Computed values

Task: estimate the HISS result for C on Si's site with added F near the interface of nitrided SiO2 on the polar faces of 4H-SiC (3.2 Å into 4H-SiC from interface 1, Si face (0001) of 4H-SiC against nitrided SiO₂) (remark: one site in one model; the passivant doesn't stay bonded at the defect; the same calculation in HSE06 missed its lab check).
Answer: transition level above valence band of 4H-SiC (+1/0) 1.13 eV

Task: estimate the DFT-HSE06 result for one Si atom replacing C in the vicinity of the Al₂O₃/4H-SiC(0001) interface (C-terminated (0001̄) 4H-SiC/Al₂O₃ interface 2, site 5.8 Å from it on the 4H-SiC side, bonded to 4 Si) (remark: one site in one model; one charge is only metastable; this method missed its lab check).
Answer: transition level above valence band of 4H-SiC (+2/+1) -0.24 eV, transition level below conduction band of 4H-SiC (+2/+1) 3.37 eV, transition level above valence band of amorphous Al2O3 (+2/+1) 2.33 eV and transition level below conduction band of amorphous Al2O3 (+2/+1) 3.11 eV